We ran ωB97M-V//ωB97X-D3(BJ) on gaseous SiF(OH) (name: fluoro(hydroxo)silicon) (remark: not checked against measurements; more diffuse functions might bind the anion more; the ion is at best metastable) and found that its EA_ad is -0.15 eV and its vertical electron detachment energy of the anion is 0.06 eV.
We ran optB88-vdW//rev-vdW-DF2 on the PtAl₂ (311) surface (No. 225) (outer planes as cut: Pt/Al/Al/Pt at depths of 0.0/0.4/1.3/1.8 Å) (remark: not checked against measurements) and found that its electron work function is 4.51 eV.
When cleavage along the (110) plane of Pt (No. 225) (cleaved with a step, in-plane cell dimensions 2.79 × 7.88 Å) is calculated with PBEsol on rescaled r2SCAN geometries (remark: not checked against measurements), the relaxed W_sep (two-surface total, lowest-energy r2SCAN geometry found) is 4.24 J/m2.
When the binding of NO₃⁻ to [Cd(NO₃)(H₂O)₅]⁺ in water to form [Cd(NO₃)₂(H₂O)₄] and H₂O (ligand, in any protonation state: nitrate) is calculated with ωB97M-V/SMD//B3LYP-D4 with no outer waters (remark: this method missed its lab check; the method's mean absolute error on like measurements is 8.1 log units), the log10 of the association constant at 25 °C is 0.8 and the standard free energy of reaction (ΔG°_r, 25 °C) is -4.8 kJ/mol.
We ran r²SCAN on an O atom (neighbours Zn at 2.03 Å (which has 4 O), In at 2.05 Å (4 O), In at 2.10 Å (5 O); 2.81 Å from the defect) at an O vacancy holding one H (charge +1; as H on metal; the missing O was bonded to 3 In and 1 Ga; nearest metals Ga at 1.9 Å, In at 2.3 Å, In at 2.4 Å, In at 2.5 Å and In at 3.0 Å) in low-density non-crystalline InGaZnO₄ (mass density 5.53 g/cm³) (remark: not checked against measurements; a learned potential made the glass; without the cell's charged background, about 0.2 eV higher per unit of positive charge; with the core hole its sign may differ) and found that its O 1s BE shift (initial state only) vs. mean O BE of the defect-free film is 0.38 eV and its O 1s binding energy shift without final-state effects, relative to the same atom in the absence of the defect is 0.53 eV.
When a C atom (bonded to 3 H and C; one of 3 alike) of intact adsorbed GaEt3 on hydroxylated α-Al₂O₃(0001) slab carrying 15.3 bridging OH groups per square nanometer of surface (at a coverage of 0.73/nm²) is calculated with r2SCAN+rVV10, the shortest C–H bond length is 1.09 Å, the longest C–H bond length is 1.10 Å, the length of the C–C bond is 1.54 Å and the height h above the top non-H atom of the adsorbate-free slab is 3.1 Å.
We ran RPBE//rev-vdW-DF2 on the surface reaction H₂_ads + F_ads → HF_ads + H_ads on Ir(111) (remark: not checked against measurements) and found that its reaction energy with each species adsorbed separately is -0.93 eV.
When the Al-terminated γ-TiAl(110) surface reaction Ti(CH₃)Cl₃* + Al(N(CH₃)₂)3* → Ti(CH₃)Cl₂* + Al(N(CH₃)₂)3Cl* is calculated with harmonic transition-state theory on r2SCAN+rVV10//rev-vdW-DF2 (remark: the same calculation in rev-vdW-DF2 missed its lab check on barriers; the slab's lower magnetic state isn't used), the log10 of the forward rate coefficient in s⁻¹ per surface site at 200 °C, for unit coverages of the reactants is -0.5, the log10 of the forward rate coefficient in s⁻¹ per surface site at 300 °C, for unit coverages of the reactants is 1.9 and the log10 of the forward rate coefficient in s⁻¹ per surface site at 400 °C, for unit coverages of the reactants is 3.6.
When a Pb-for-Si substitution in β-Si₃N₄ (M_tot = 1 μ_B at q = -1, M_tot = 0 μ_B at q = -2) is calculated with HISS + one-dimensional multiphonon theory with HSE06 coupling (remark: one charge is never the lowest (negative U); it has rearranged away from the named sites; one vibration describes it poorly; from an extrapolated curve; other routes probably dominate; such values missed their lab check badly, and real capture can be far faster), the σp (direct multiphonon, 300 K, q = -2) is 9.3e-23 cm².
When the reaction HBr(g) → HBr(surface, split or whole) on restructured clean m-HfO₂(001) after adsorption of 8.5 HBr molecules per nm² (1.05 nm² supercell) is calculated with RPBE//r2SCAN+rVV10 (remark: not checked against measurements; a rebuilt layer, which a real surface needn't reach), the ΔEr averaged over coverage from 0 to this value is -0.59 eV and the average ΔE of reaction over the coverage range from 5.7 per nm² to the present coverage is 0.06 eV.
When cleavage of the SeF₅–F bond in gas-phase SeF₆ is calculated with PBE0-D3(BJ)//ωB97X-D3(BJ) (remark: not checked against measurements), the bond strength (BDE, 0 K) is 3.48 eV.
When MoCl₅* + H* → MoCl₄* + HCl* on Mo(321) (10.8 H/nm² precoverage) (supercell area of 1.11 nm²) is calculated with RPBE//rev-vdW-DF2 (remark: the layer rearranges into a higher form than its reference, and a lower one may exist; it may split as it lands; only an estimate, as no saddle converged), the reaction barrier referenced to the separately adsorbed reactants is 1.47 eV.
We ran HSE06//r2SCAN+rVV10 on the reaction Cl(g) → Cl(surface) on initially bare GaAs(110), after adsorbing 17.7 Cl per nm² (1.35 nm² cell) (remark: r2SCAN+rVV10 missed its lab check on metals; a rebuilt layer, which a real surface needn't reach) and found that its ΔEr averaged over coverage from 0 to this value is -2.57 eV.
When a free-standing (11-20) film of 10 cation layers cut from wurtzite (P63mc) ZnO (with 1 NH3 taken up on each face per 29 Å² cell) is calculated with r2SCAN+rVV10 (remark: not checked against measurements), the γ_surf (mean of both faces, relative to the crystal and free NH3 at 0 K) is 0.51 J/m2, the 0 K formation energy E_form relative to wurtzite bulk (P63mc) and NH₃(g) is 93.0 meV per cation and the E_ads per NH₃ on the clean slab (negative if exothermic) is -1.521 eV.
We ran ωB97M-V/SMD//B3LYP-D4 on the second intermediate in the aqueous cleavage of the Si-N bond of Si(NHSiH3)2(OH)-NHSiH3 (a cluster model of silicon nitride) by HF with H3PO4 (3 further explicit waters, etchant at 1 mol/L, its parts already together, associative path; at this point: adduct) and found that its Wiberg bond index of the Si–N bond to the leaving group is 0.41, its net atomic charge of the silicon centre from intrinsic atomic orbitals is 1.76 e and its intrinsic atomic orbital (IAO) charge of the departing nitrogen is -0.93 e.
We ran ωB97M-V//ωB97X-D3(BJ) on gaseous Hf(MeCp)(NMe2)2⁻ (anion of: bis(dimethylamido)(methylcyclopentadienyl)hafnium) (remark: more diffuse functions might bind the anion more) and found that its ground-state multiplicity is 1.
When a vacant Si site near the SiO₂/Si(001) interface (structural model 3) (Si region, 2.0 Å from interface no. 2, 4 Si in the site's first coordination shell, εF at the Si valence band top, atoms exchanged with elemental Si) is calculated with r²SCAN (remark: one site in one model; a nearby site is lower; a lower state of another sort isn't counted; not checked against measurements), the defect formation energy in charge state +2 is 4.01 eV.
When the etch step HF(g) → F (on 1 Ga) + H (on 1 N) (HF splitting its H-F bond, starting over Ga and N) on bare GaN(10-10) slab (cell area 0.99 nm²) is calculated with r2SCAN+rVV10 (remark: not checked against measurements), the E(product) − E(separated reactants) is -2.79 eV.
We ran r²SCAN on TiAl₃ (No. 139) and found that its unit-cell edge length a is 3.824 Å and its lattice parameter c is 8.559 Å.
We ran HSE06 on r2SCAN geometries on an In atom (bonded to 4 O; to 5 O without the defect; 2.28 Å from the defect) at an O vacancy holding one H (charge -1; as H on metal; the missing O was bonded to 2 In and 2 Ga; nearest metals In at 1.5 Å, Zn at 1.7 Å, In at 2.3 Å, Ga at 2.8 Å and Ga at 3.7 Å) in amorphous InGaZnO_x (In/Ga/Zn molar ratio 4/2/3) (remark: such values missed their lab check, which had only other elements; a learned potential made the glass; metals trap two of the electrons, and in HSE06 such forms are almost never as stable as charge +1) and found that its C_Q(¹¹⁵In) is -222 MHz.
When the fragmentation of adsorbed SiF₂CH₃ into CH₃ and SiF₂ adspecies on Si-terminated Mo₃Si(110) is calculated with r2SCAN+rVV10//rev-vdW-DF2 (remark: not checked against measurements), the reaction energy with each species adsorbed separately is 0.17 eV.
We ran harmonic transition-state theory on RPBE//rev-vdW-DF2 on MoO₂Cl₂* + SiI₃* -> MoO₂Cl* + SiClI₃* on Si-terminated tetragonal MoSi₂ (112) (remark: the surface itself rearranges; an adsorbate has partly split; close to its periodic image, so may depend on the cell's size; only an estimate, as no saddle converged) and found that its lg(k_rev/s⁻¹) at 300 °C, site-normalised, unit coverages is -8.5.
When the reaction O-MoCl3(OH)* + H2O → O-MoCl2(OH)2* + HCl (co-reactant's ligand exchange; following O-H* + MoCl5 → O-MoCl4* + HCl and then O-MoCl4* + H2O → O-MoCl3(OH)* + HCl; the grafted Mo is bonded to one O of the surface) on α-cristobalite SiO2(101) with 4.9 single silanols per nm² (1.63 nm² cell) is calculated with rev-vdW-DF2//r2SCAN+rVV10 (remark: not checked against measurements), the E_ads of the unreacted molecule (negative = bound) is -0.98 eV, the net reaction energy including product desorption, from separated reactants to separated products is 0.19 eV, the E_rxn at the most stable site found (separated products vs. separated reactants) is 0.14 eV, the reaction energy to the adsorbed product state, referenced to the separated reactants, before desorption is -0.33 eV and the desorption energy of the gaseous product is 0.52 eV.
We ran r2SCAN+rVV10 on (C, O)-codoped wurtzite AlN (2.08% and 2.08% of anion sites, respectively) (fully relaxed Al₄₈CN₄₆O supercell) (remark: this method missed its lab check) and found that its ε∞ (E ⊥ c) is 4.20 and its optical dielectric constant along the c-axis is 4.41.
We ran r2SCAN ΔSCF on an O atom (neighbours Ga at 1.89 Å (which has 4 O), Ga at 1.91 Å (4 O), Zn at 2.06 Å (5 O), Zn at 2.11 Å (4 O)) in amorphous InGaZnO_x (In/Ga/Zn molar ratio 1/3/6) (non-defective cell, melt-quench realization 1) (remark: not checked against measurements; a learned potential made the glass) and found that its O 1s chemical shift in binding energy, referenced to the average of all O sites in the defect-free film is 0.56 eV.
When Mo₂CoB₂ (No. 71) is calculated with r2SCAN with spin–orbit coupling (remark: not checked against measurements), the specific Sharvin conductance, (001) plane is 0.577 ×10¹⁵ S/m², the specific Sharvin conductance, (100) plane is 0.709 ×10¹⁵ S/m², the specific Sharvin conductance, (010) plane is 0.800 ×10¹⁵ S/m², the specific Sharvin conductance, (110) plane is 0.733 ×10¹⁵ S/m², the specific Sharvin conductance, (101) plane is 0.694 ×10¹⁵ S/m² and the specific Sharvin conductance, (011) plane is 0.746 ×10¹⁵ S/m².
When an O atom (bonded to 3 Ga; 3.74 Å from the defect) at an O vacancy holding one H (charge -1; as H on metal; the missing O was bonded to 3 Ga; nearest metals Ga at 1.7 Å, Ga at 1.8 Å, Ga at 2.5 Å, Ga at 3.0 Å and Ga at 3.7 Å) in am-Ga₂O₃ is calculated with LAK on r2SCAN geometries (remark: such values missed their lab check; a learned potential made the glass; metals trap two of the electrons, and in HSE06 such forms are almost never as stable as charge +1), the ¹⁷O quadrupole coupling constant (C_Q) is 3.21 MHz.
When the reaction NH3(g) → NH2* + H* (dissociative adsorption; NH2 goes to the Si adatom and H to the Si rest atom) at an adatom and the nearest rest atom (bare Si and bare Si) on clean Si(111)-2×2 with adatoms (cell area 1.54 nm²) is calculated with RPBE//r2SCAN+rVV10 (remark: r2SCAN+rVV10 missed its lab check on barriers; a spin crossing wasn't calculated), the ΔE‡ relative to separated reactants is 0.16 eV and the activation barrier for the reverse reaction is 1.76 eV.
When a C atom (in CH3; bonded to 3 H, and to Al of the surface) of reacted InMe3 (split into C2H6In (on Al) and CH3 (on Al)) on clean Al(111) (at a coverage of 0.91/nm²) is calculated with r2SCAN ΔSCF on r2SCAN+rVV10 geometries (remark: its lab check passed, but had no case like this; other products may be lower), the C 1s binding energy (referenced to the Fermi level, calibrated to one measured line) is 283.12 eV.
We ran rev-vdW-DF2 on r2SCAN+rVV10 geometries on the reaction Si-O + HBr → Si-Br + H-O of one molecule with one Si-O bond in porous low-k organosilicate glass (SiCOH) with two methyl groups per three Si atoms (simulated as Si₂₇C₁₈O₄₅H₅₄) (a single typical 1.62 Å bond between the attacked Si (bound to 3 O, 1 C) and the leaving O (bound to 2 Si, bond angle 141°)) (remark: not checked against measurements; the glass is a bond-switching model) and found that its pre-reactive complex energy relative to the separated reactants (free molecule and empty glass) is -0.34 eV.
We ran ωB97M-V//ωB97X-D3(BJ) on the bimolecular gas-phase abstraction step H + ZrF₄ → ZrF₃ + HF (remark: this method missed its lab check on activation energies) and found that its enthalpy of activation at 298 K (doublet pathway, from separated reactants) is 90.9 kJ/mol.
We ran PBE0-D3(BJ) on r2SCAN+rVV10 geometries on one NH3 molecule in amorphous SiC:H with a hydrogen content of 42 at.% (simulation cell Si₄₀C₄₄H₆₀) (at the limiting aperture of a single model cell, centered 1.63 Å from the closest atom of the undeformed glass, with a nearest contact of 1.65 Å from diffusant H to network H) (remark: not checked against measurements; the glass is a bond-switching model; a lower path may be missing) and found that its permeation barrier (highest point on the lowest-barrier path through the glass, relative to the free gas) is 0.71 eV and its Ea for diffusion (highest transition state on the easiest route through the glass vs. the most stable site) is 1.06 eV.